With RPBE on r2SCAN+rVV10 geometries, we obtain for the Al(111)/wz-Al₀.₆₇Sc₀.₃₃N(0001)/Al(111) heterostructure under short-circuit conditions (8 cation planes thick, ordered alloy with zigzag chains of the rarer cation, fcc Al strained to fit the film, abrupt single-domain model, with 1/3 N removed for each outermost cation at its top interface, polarized away from the top interface) (remark: not checked against measurements; an electrode reconstructed in the reference capacitor; includes any change in the interface's reconstruction) an energy change from the stoichiometric interface (relative to N2 at 0 K, uncorrected) of 2.55 eV per N removed.